Relaxed structures from a DFT study of a Ga vacancy near the interface of pseudomorphic In0.5Ga0.5As on InP(001)

They can include metastable forms and reference structures, such as a clean host or a free molecule. Learned potentials proposed many of the starting structures, and made any amorphous part.

A periodic cell (As112Ga47In144P80, charge +1), relaxed in HSE06:
383
Lattice="11.8138 11.8138 0 -11.8138 11.8138 0 0 0 35.5036" pbc="T T T"
As -1.536 1.569 0.742
As 1.534 4.34 0.746
As -7.443 7.476 0.743
As -1.535 7.475 0.744
As 4.372 7.477 0.749
As -4.372 10.246 0.745
As 1.538 10.246 0.749
As 7.442 10.248 0.747
As -7.444 13.385 0.745
As -1.534 13.385 0.748
As 4.374 13.383 0.747
As 1.536 16.154 0.747
As 7.443 16.151 0.742
As -1.537 19.293 0.748
As 1.532 22.061 0.743
As -4.373 16.157 0.75
In 0.004 0.008 2.179
Ga -2.948 2.959 2.228
Ga 2.956 2.96 2.231
In -5.902 5.912 2.175
In 0.005 5.913 2.18
In 5.911 5.917 2.186
Ga -8.857 8.867 2.227
Ga -2.949 8.865 2.228
Ga 2.96 8.866 2.235
Ga 8.864 8.87 2.234
In -5.903 11.821 2.178
In 0.007 11.822 2.182
In 5.914 11.82 2.183
Ga -2.949 14.776 2.232
Ga 2.96 14.773 2.23
In 0.005 17.729 2.18
As -1.591 4.46 3.675
As 4.312 4.463 3.678
As -4.304 7.366 3.673
As 1.602 7.366 3.678
As -7.501 10.37 3.672
As -1.592 10.368 3.674
As 4.319 10.368 3.682
As 10.221 10.374 3.679
As -10.214 13.276 3.676
As -4.306 13.275 3.675
As 1.605 13.276 3.679
As 7.513 13.275 3.678
As -1.591 16.279 3.679
As 4.318 16.276 3.675
As -4.306 19.187 3.683
As 1.603 19.184 3.676
In 0.008 2.966 5.125
In -5.898 8.873 5.115
In 0.009 8.872 5.12
In 5.919 8.877 5.137
In -5.9 14.78 5.12
In 0.013 14.784 5.123
In 5.921 14.782 5.121
In 0.01 20.691 5.12
Ga -2.944 5.917 5.161
Ga 2.959 5.916 5.17
Ga -8.853 11.826 5.162
Ga -2.945 11.825 5.16
Ga 2.966 11.826 5.167
Ga 8.872 11.831 5.172
Ga -2.944 17.737 5.167
Ga 2.965 17.735 5.162
As -4.31 4.437 6.618
As 1.59 4.433 6.625
As -1.574 7.403 6.614
As 4.328 7.404 6.622
As -10.22 10.346 6.617
As -4.314 10.341 6.611
As 1.594 10.34 6.615
As 7.506 10.351 6.631
As -7.485 13.314 6.614
As -1.574 13.313 6.611
As 4.34 13.313 6.616
As 10.242 13.318 6.628
As -4.316 16.251 6.614
As 1.599 16.254 6.618
As -1.573 19.227 6.618
As 4.335 19.223 6.614
In 0.019 0.021 8.091
Ga -2.94 2.979 8.097
Ga 2.964 2.965 8.091
In -5.889 5.93 8.08
In 0.006 5.923 8.09
In 5.917 5.92 8.087
Ga -8.844 8.882 8.082
Ga -2.942 8.876 8.078
Ga 2.96 8.875 8.09
Ga 8.883 8.885 8.096
In -5.896 11.831 8.075
In 0.015 11.833 8.076
In 5.927 11.844 8.098
Ga -2.939 14.787 8.075
Ga 2.979 14.79 8.08
In 0.022 17.753 8.08
As -1.577 10.355 9.547
As -4.304 13.311 9.546
As 1.617 13.308 9.541
As -1.577 16.274 9.54
As 4.325 4.444 9.564
As -1.585 4.461 9.579
As -4.299 7.405 9.558
As 1.595 7.399 9.567
As -7.483 10.361 9.557
As 4.332 10.352 9.554
As 10.252 10.361 9.575
As -10.203 13.304 9.574
As 7.515 13.327 9.578
As 4.339 16.271 9.559
As -4.306 19.22 9.554
As 1.615 19.225 9.562
In 0.009 2.97 11.03
Ga 2.959 5.92 11.029
In -5.888 8.886 11.017
In 0 8.882 11.03
In 5.915 8.874 11.03
Ga -8.833 11.829 11.044
Ga -2.937 11.837 11.002
Ga 2.98 11.838 11.012
Ga 8.878 11.838 11.032
In -5.89 14.78 11.023
In 0.041 14.813 10.985
In 5.938 14.826 11.049
Ga -2.932 17.753 11.009
Ga 2.985 17.753 11.024
In 0.05 20.712 11.047
Ga -2.946 5.946 11.051
As -1.547 13.322 12.443
As 1.592 4.452 12.506
As -1.587 7.428 12.539
As 4.327 7.386 12.504
As -10.167 10.364 12.55
As -4.306 10.379 12.487
As 1.608 10.359 12.482
As 7.504 10.361 12.492
As -7.46 13.3 12.521
As 4.353 13.308 12.483
As 10.242 13.307 12.511
As -4.309 16.283 12.479
As 1.614 16.283 12.484
As -1.563 19.223 12.483
As 4.358 19.225 12.51
As -4.315 4.511 12.555
Ga 2.957 8.873 13.95
Ga 8.874 8.879 13.937
In 0.077 11.912 13.922
Ga -2.865 14.841 13.875
Ga 3.008 14.815 13.918
In 0.015 0.016 13.994
Ga -2.946 2.981 13.957
Ga 2.959 2.962 13.953
In -0.001 5.92 13.989
In 5.915 5.915 13.989
Ga -8.773 8.881 14.008
Ga -2.977 8.919 13.98
In -5.887 11.807 14.007
In 5.922 11.831 13.978
In 0.044 17.777 13.959
In -5.877 6.018 14.067
As 4.326 4.4 15.442
As 1.58 7.427 15.442
As 4.324 10.324 15.422
As 10.227 10.324 15.431
As -1.548 10.441 15.395
As -10.201 13.323 15.448
As 7.513 13.327 15.432
As -4.221 13.37 15.372
As 1.665 13.353 15.408
As -1.562 16.28 15.401
As 4.344 16.256 15.436
As -4.301 19.235 15.421
As 1.627 19.252 15.443
As -1.598 4.437 15.451
As -4.325 7.569 15.58
As -7.376 10.309 15.563
In 0.055 14.823 16.841
In -0.003 2.96 16.93
Ga -2.964 5.946 16.877
Ga 2.948 5.909 16.882
In -0.017 8.9 16.939
In 5.915 8.868 16.918
Ga -8.832 11.819 16.875
As -3.04 11.788 16.869
Ga 2.982 11.827 16.863
Ga 8.865 11.82 16.869
In -5.889 14.746 16.937
In 5.922 14.781 16.927
Ga -2.945 17.742 16.86
Ga 2.975 17.742 16.868
In 0.009 20.692 16.929
In -5.754 9.058 17.329
As -1.526 13.212 18.226
As 4.377 7.295 18.345
As 1.554 10.44 18.342
As -4.362 16.339 18.335
As -1.531 19.112 18.348
As -4.373 4.541 18.363
As 1.54 4.514 18.368
As -1.619 7.385 18.37
As -10.259 10.427 18.362
As 7.446 10.432 18.351
As -7.334 13.087 18.369
As 4.382 13.206 18.352
As 10.279 13.199 18.356
As 1.547 16.347 18.355
As 4.377 19.115 18.384
In -5.799 11.41 19.784
In -0.033 5.935 19.947
In -3.22 8.882 19.88
In 2.958 8.857 19.905
In 8.856 8.857 19.908
In -0.053 11.768 19.907
In -8.814 14.711 19.896
In -3.006 14.705 19.87
In 2.925 14.736 19.905
In 8.85 14.764 19.904
In -5.906 17.715 19.945
In -0.036 17.688 19.95
In 2.904 20.619 19.939
In -0.002 23.613 19.95
In 5.908 11.81 19.956
In 5.848 17.67 19.976
P -1.588 10.289 21.31
P -4.481 13.138 21.257
P 1.476 1.483 21.39
P -1.478 4.409 21.392
P -4.513 7.351 21.443
P 1.462 7.403 21.388
P 7.374 7.394 21.396
P -7.405 10.249 21.409
P 4.431 10.312 21.399
P 1.408 13.276 21.367
P 7.373 13.308 21.405
P -7.37 16.2 21.382
P -1.51 16.157 21.367
P 4.392 16.175 21.424
P 1.42 19.171 21.421
P -1.476 22.122 21.404
In 2.947 5.886 22.844
In -0.064 8.843 22.84
In -8.866 11.793 22.848
In -2.988 11.793 22.843
In 2.916 11.795 22.839
In -5.912 14.664 22.807
In -2.974 17.679 22.84
In 0.002 2.946 22.881
In -2.962 5.88 22.868
In -5.962 8.82 22.94
In 5.901 8.849 22.891
In 8.855 11.806 22.86
In -0.032 14.736 22.889
In 5.888 14.739 22.907
In 2.919 17.688 22.874
In -0.028 20.652 22.906
P 1.477 4.426 24.338
P -1.503 7.368 24.339
P 4.414 7.359 24.33
P -4.447 10.319 24.344
P 1.429 10.32 24.307
P 7.38 10.333 24.344
P -7.391 13.253 24.331
P -1.515 13.251 24.334
P 4.391 13.255 24.34
P 10.332 13.278 24.338
P -4.452 16.177 24.289
P 1.446 16.214 24.35
P -1.51 19.153 24.339
P 1.472 22.136 24.341
P 7.369 16.231 24.352
P 4.383 19.147 24.379
In -0.009 5.897 25.813
In -2.974 8.846 25.826
In 2.923 8.844 25.791
In -5.919 11.79 25.826
In -0.025 11.789 25.814
In 5.886 11.795 25.816
In -8.861 14.749 25.807
In -2.978 14.742 25.812
In 2.931 14.742 25.824
In 8.853 14.751 25.82
In -5.917 17.675 25.783
In -0.025 17.697 25.824
In 5.89 17.694 25.839
In -2.97 20.65 25.816
In 2.926 20.656 25.837
In -0.007 23.614 25.815
P -1.484 4.421 27.285
P -4.446 7.366 27.297
P 1.463 7.373 27.285
P -7.398 10.319 27.296
P -1.492 10.319 27.295
P 4.404 10.315 27.274
P -10.343 13.278 27.283
P -4.447 13.271 27.294
P 1.451 13.265 27.288
P 7.367 13.274 27.284
P -7.389 16.226 27.282
P -1.501 16.218 27.288
P 4.41 16.217 27.298
P -4.452 19.162 27.269
P 1.449 19.174 27.298
P -1.487 22.133 27.281
In 5.889 8.837 28.745
In -0.004 2.944 28.759
In -2.96 5.894 28.77
In 2.947 5.895 28.758
In -5.919 8.847 28.773
In -0.009 8.848 28.768
In -8.87 11.804 28.77
In -2.965 11.801 28.773
In 2.94 11.796 28.763
In 8.85 11.798 28.759
In -0.017 14.75 28.765
In 5.897 14.749 28.769
In -5.917 14.755 28.768
In -2.97 17.705 28.763
In 2.938 17.705 28.771
In -0.017 20.663 28.769
P 1.476 4.415 30.234
P -1.49 7.38 30.241
P 4.415 7.378 30.235
P -4.436 10.319 30.244
P 1.472 10.318 30.241
P 7.373 10.311 30.223
P -7.398 13.288 30.242
P -1.494 13.285 30.245
P 4.412 13.28 30.236
P 10.323 13.287 30.229
P -4.437 16.225 30.241
P 1.466 16.221 30.239
P 7.379 16.224 30.238
P -1.499 19.191 30.236
P 4.412 19.191 30.241
P 1.47 22.133 30.238
In 2.948 2.95 31.733
In -0.002 5.9 31.695
In 5.9 5.901 31.696
In -2.958 8.854 31.736
In 2.949 8.852 31.732
In 8.848 8.853 31.728
In -5.913 11.809 31.7
In -0.005 11.806 31.699
In 5.901 11.8 31.689
In 11.806 11.809 31.693
In -2.961 14.761 31.737
In 2.946 14.757 31.731
In 8.857 14.758 31.729
In -0.01 17.713 31.695
In 5.901 17.712 31.696
In 2.945 20.668 31.733
P -1.475 4.445 33.187
P 4.431 4.448 33.192
P -4.441 7.356 33.19
P 1.468 7.357 33.191
P -7.384 10.353 33.19
P -1.475 10.353 33.194
P 4.432 10.351 33.19
P 10.334 10.353 33.184
P -10.349 13.265 33.188
P -4.442 13.265 33.195
P 1.466 13.263 33.193
P 7.372 13.26 33.184
P -1.477 16.261 33.194
P 4.43 16.257 33.188
P -4.443 19.172 33.191
P 1.462 19.17 33.189
In -0.001 2.953 34.642
In -5.908 8.86 34.643
In 0.002 8.86 34.646
In 5.906 8.86 34.646
In -5.908 14.77 34.647
In 0 14.767 34.645
In 5.907 14.763 34.64
In -0.004 20.675 34.641
In -2.953 5.905 34.688
In 2.954 5.907 34.693
In -8.863 11.815 34.689
In -2.953 11.814 34.693
In 2.955 11.812 34.691
In 8.859 11.813 34.687
In -2.955 17.722 34.693
In 2.952 17.719 34.688

A periodic cell (As112Ga47In144P80, net moment 1 μB), relaxed in HSE06:
383
Lattice="11.8138 11.8138 0 -11.8138 11.8138 0 0 0 35.5036" pbc="T T T"
As -1.536 1.57 0.744
As 1.534 4.34 0.745
As -7.443 7.476 0.745
As -1.536 7.476 0.744
As 4.371 7.477 0.747
As -4.373 10.246 0.745
As 1.535 10.247 0.746
As 7.442 10.248 0.746
As -7.444 13.384 0.746
As -1.535 13.384 0.747
As 4.373 13.383 0.745
As -4.373 16.155 0.748
As 1.535 16.154 0.747
As 7.442 16.153 0.743
As -1.537 19.292 0.748
As 1.533 22.061 0.746
In 0.001 0.006 2.18
Ga -2.951 2.958 2.229
Ga 2.954 2.959 2.23
In -5.904 5.911 2.178
In 0.002 5.912 2.179
In 5.908 5.913 2.183
Ga -8.86 8.865 2.23
Ga -2.951 8.864 2.228
Ga 2.956 8.865 2.231
Ga 8.861 8.868 2.232
In -5.905 11.819 2.179
In 0.004 11.819 2.181
In 5.91 11.819 2.181
Ga -2.951 14.773 2.232
Ga 2.957 14.772 2.23
In 0.002 17.727 2.181
As -1.595 4.46 3.674
As 4.309 4.461 3.676
As -4.308 7.366 3.674
As 1.599 7.366 3.675
As -7.504 10.368 3.675
As -1.595 10.366 3.674
As 4.313 10.367 3.676
As 10.217 10.371 3.677
As -10.217 13.275 3.676
As -4.309 13.274 3.675
As 1.601 13.273 3.677
As 7.508 13.274 3.676
As -1.596 16.276 3.678
As 4.313 16.274 3.676
As -4.31 19.184 3.679
As 1.598 19.182 3.677
In 0.003 2.964 5.124
In -5.903 8.869 5.119
In 0.004 8.868 5.122
In 5.91 8.873 5.129
In -5.905 14.777 5.122
In 0.007 14.779 5.122
In 5.915 14.777 5.123
In 0.002 20.687 5.123
Ga -2.949 5.915 5.163
Ga 2.955 5.916 5.167
Ga -8.858 11.824 5.164
Ga -2.95 11.822 5.162
Ga 2.96 11.822 5.166
Ga 8.865 11.827 5.17
Ga -2.951 17.733 5.166
Ga 2.959 17.731 5.164
As -4.315 4.434 6.616
As 1.585 4.434 6.619
As -1.579 7.4 6.614
As 4.323 7.402 6.618
As -10.228 10.344 6.616
As -4.32 10.339 6.612
As 1.59 10.337 6.614
As 7.493 10.346 6.621
As -7.491 13.312 6.614
As -1.58 13.309 6.611
As 4.334 13.306 6.616
As 10.234 13.315 6.622
As -4.322 16.249 6.614
As 1.591 16.248 6.616
As -1.584 19.223 6.617
As 4.328 19.218 6.614
In 0.007 0.018 8.09
Ga -2.946 2.974 8.096
Ga 2.955 2.967 8.089
In -5.897 5.923 8.082
In 0.002 5.919 8.092
In 5.908 5.919 8.087
Ga -8.856 8.877 8.083
Ga -2.949 8.871 8.08
Ga 2.956 8.87 8.09
Ga 8.863 8.88 8.092
In -5.905 11.826 8.078
In 0.008 11.827 8.078
In 5.917 11.833 8.099
Ga -2.948 14.782 8.078
Ga 2.969 14.781 8.08
In 0.008 17.743 8.079
As -1.584 10.349 9.547
As -4.313 13.307 9.546
As 1.608 13.3 9.544
As -1.588 16.266 9.544
As 4.315 4.445 9.56
As -1.589 4.454 9.574
As -4.307 7.4 9.556
As 1.592 7.396 9.565
As 4.324 10.344 9.559
As -7.496 10.356 9.553
As 10.226 10.361 9.561
As -10.217 13.308 9.566
As 7.508 13.317 9.571
As 4.328 16.26 9.553
As -4.318 19.214 9.558
As 1.599 19.218 9.555
In 0.002 2.969 11.038
Ga -2.953 5.937 11.047
Ga 2.952 5.917 11.037
In -5.905 8.876 11.016
In -0.004 8.875 11.03
In 5.904 8.866 11.043
Ga -8.852 11.83 11.033
Ga -2.949 11.827 11.003
Ga 2.968 11.828 11.021
Ga 8.87 11.838 11.04
In -5.903 14.778 11.021
In 0.027 14.8 10.992
In 5.927 14.808 11.042
Ga -2.947 17.742 11.017
Ga 2.969 17.741 11.017
In 0.011 20.701 11.024
As -1.56 13.308 12.447
As -4.323 4.491 12.534
As 1.585 4.452 12.513
As -1.588 7.416 12.527
As 4.317 7.377 12.519
As -10.22 10.367 12.504
As -4.319 10.369 12.479
As 1.595 10.351 12.492
As 7.496 10.358 12.496
As -7.478 13.302 12.508
As 4.342 13.299 12.486
As 10.235 13.31 12.521
As -4.322 16.27 12.487
As 1.6 16.273 12.482
As -1.577 19.211 12.484
As 4.333 19.21 12.492
Ga -8.839 8.877 13.947
Ga 8.868 8.874 13.942
In 0.052 11.892 13.941
Ga -2.886 14.815 13.889
Ga 2.991 14.803 13.924
In 0.014 0.019 14.005
Ga -2.951 2.991 13.969
Ga 2.952 2.959 13.962
In -0.008 5.92 14.001
In -5.892 5.991 14.038
Ga -2.993 8.893 13.967
Ga 2.942 8.866 13.968
In -5.913 11.797 13.99
In 5.916 11.829 13.987
In -5.909 17.714 14.007
In 0.025 17.758 13.966
As 4.318 10.322 15.429
As 10.223 10.321 15.433
As -1.575 10.413 15.402
As -4.245 13.342 15.38
As 1.646 13.342 15.413
As 7.508 13.329 15.436
As 4.329 16.248 15.429
As -1.577 16.258 15.406
As -4.306 19.229 15.426
As 1.612 19.24 15.429
As 4.323 4.382 15.463
As -1.61 4.455 15.472
As 1.562 7.428 15.466
As -4.347 7.531 15.527
As -7.475 10.303 15.458
As -10.201 13.326 15.464
In -0.002 2.975 16.936
Ga 2.936 5.896 16.894
Ga -2.969 5.99 16.902
In 5.91 8.863 16.925
As -3.08 11.743 16.882
Ga -8.809 11.818 16.884
Ga 2.97 11.822 16.872
Ga 8.865 11.823 16.873
In 0.028 14.795 16.862
In 5.916 14.789 16.929
Ga -2.952 17.728 16.867
Ga 2.964 17.736 16.872
In 0.011 20.686 16.927
In -0.059 8.878 16.978
In -5.908 14.702 16.969
In -5.82 9.09 17.167
As -1.549 13.183 18.24
As 1.539 10.437 18.345
As -4.366 16.321 18.337
As 1.533 16.333 18.348
As -1.532 19.105 18.347
As 4.384 19.119 18.341
As 1.538 4.513 18.395
As -4.377 4.55 18.361
As 4.373 7.29 18.351
As -1.72 7.476 18.446
As -10.254 10.421 18.355
As 7.445 10.431 18.352
As -7.252 12.983 18.422
As 4.378 13.208 18.352
As 10.281 13.202 18.357
In -5.565 11.265 19.813
In -2.964 2.962 19.9
In -0.073 5.979 19.929
In 2.952 8.859 19.907
In -3.336 9.147 19.939
In -0.044 11.775 19.934
In -8.771 14.669 19.874
In -3 14.704 19.892
In 2.936 14.754 19.908
In -5.903 17.706 19.945
In 2.941 20.625 19.923
In -2.953 20.669 19.906
In 0.008 23.611 19.942
In 5.907 11.815 19.955
In -0.023 17.694 19.952
In 5.868 17.717 19.968
P -4.465 13.171 21.303
P -1.473 4.416 21.389
P -4.478 7.378 21.434
P 1.463 7.402 21.392
P 7.377 7.392 21.396
P -7.365 10.254 21.388
P -1.515 10.307 21.389
P 4.433 10.314 21.4
P -10.322 13.291 21.383
P 1.429 13.294 21.375
P 7.376 13.313 21.403
P -7.364 16.19 21.382
P -1.495 16.169 21.373
P 4.411 16.201 21.413
P 1.441 19.183 21.411
P -1.47 22.122 21.4
In 2.951 5.88 22.83
In -8.832 11.784 22.823
In 2.927 11.804 22.844
In -5.891 14.681 22.823
In -2.964 17.685 22.842
In 0.015 2.95 22.863
In -2.96 5.899 22.854
In -5.954 8.807 22.93
In 5.904 8.849 22.889
In -0.024 8.852 22.874
In -2.951 11.822 22.86
In 8.861 11.809 22.853
In -0.019 14.746 22.895
In 5.897 14.757 22.9
In 2.932 17.698 22.87
In -0.01 20.657 22.898
P 1.484 4.425 24.337
P -1.489 7.368 24.345
P 4.417 7.356 24.328
P -10.324 10.33 24.331
P -4.435 10.324 24.335
P 1.465 10.33 24.338
P 7.386 10.335 24.341
P -7.382 13.257 24.331
P 4.406 13.268 24.341
P 10.342 13.282 24.33
P -4.44 16.197 24.309
P -1.497 19.163 24.338
P -1.49 13.274 24.365
P 1.46 16.226 24.354
P 7.383 16.238 24.351
P 4.391 19.15 24.387
In -0.001 5.897 25.811
In 2.947 8.844 25.804
In -2.966 8.853 25.815
In -5.906 11.79 25.814
In -0.007 11.797 25.826
In 5.897 11.801 25.813
In -8.853 14.748 25.801
In 2.942 14.75 25.824
In -2.967 14.757 25.824
In 8.862 14.754 25.812
In -5.91 17.687 25.789
In -0.015 17.705 25.823
In 5.901 17.696 25.836
In -2.961 20.656 25.812
In 2.934 20.662 25.833
In 0.006 23.617 25.802
P -1.476 4.42 27.288
P -4.436 7.372 27.296
P 1.473 7.372 27.288
P -7.389 10.325 27.295
P -1.484 10.322 27.296
P 4.423 10.321 27.285
P -10.337 13.279 27.282
P -4.441 13.275 27.295
P 1.467 13.274 27.3
P 7.378 13.278 27.285
P -7.385 16.228 27.283
P -1.489 16.232 27.299
P 4.42 16.222 27.303
P -4.443 19.173 27.276
P 1.458 19.182 27.301
P -1.477 22.14 27.278
In 0.002 2.943 28.758
In -2.954 5.897 28.764
In 2.953 5.895 28.758
In -5.912 8.85 28.767
In -0.003 8.849 28.764
In 5.902 8.843 28.754
In -8.864 11.806 28.765
In -2.958 11.804 28.768
In 2.951 11.799 28.767
In 8.859 11.801 28.756
In -5.912 14.756 28.765
In -0.008 14.756 28.769
In 5.906 14.751 28.767
In -2.964 17.713 28.767
In 2.946 17.709 28.77
In -0.011 20.667 28.767
P 1.481 4.415 30.236
P -1.484 7.381 30.241
P 4.421 7.38 30.236
P -4.43 10.321 30.243
P 1.478 10.319 30.241
P 7.384 10.317 30.23
P -7.394 13.29 30.242
P -1.488 13.288 30.245
P 4.422 13.284 30.242
P 10.329 13.288 30.232
P -4.432 16.228 30.242
P 1.474 16.227 30.244
P 7.386 16.227 30.238
P -1.492 19.198 30.242
P 4.419 19.195 30.241
P 1.476 22.137 30.239
In 0.001 5.9 31.693
In 5.904 5.902 31.696
In -2.955 8.854 31.732
In 2.953 8.852 31.731
In 8.854 8.856 31.732
In -5.909 11.808 31.697
In -0.001 11.807 31.696
In 5.908 11.803 31.692
In 11.811 11.809 31.693
In -8.862 14.763 31.732
In -2.957 14.763 31.734
In 2.952 14.759 31.732
In 8.861 14.759 31.728
In -0.005 17.716 31.696
In 5.905 17.713 31.694
In 2.949 20.669 31.731
P -1.472 4.446 33.188
P 4.433 4.448 33.192
P -4.439 7.358 33.19
P 1.469 7.357 33.191
P -7.382 10.354 33.191
P -1.473 10.354 33.192
P 4.435 10.352 33.19
P 10.339 10.355 33.189
P -10.346 13.266 33.19
P -4.44 13.266 33.193
P 1.469 13.265 33.192
P 7.377 13.263 33.187
P -1.475 16.262 33.193
P 4.434 16.26 33.19
P -4.44 19.173 33.192
P 1.466 19.173 33.191
In 0 2.953 34.642
In -5.907 8.859 34.643
In 0.001 8.859 34.643
In 5.907 8.859 34.645
In -5.907 14.767 34.645
In 0 14.767 34.644
In 5.908 14.764 34.641
In -0.002 20.674 34.643
In -2.952 5.905 34.687
In 2.954 5.906 34.691
In -8.861 11.813 34.689
In -2.953 11.813 34.691
In 2.955 11.812 34.689
In 8.861 11.814 34.689
In -2.954 17.721 34.692
In 2.953 17.72 34.689
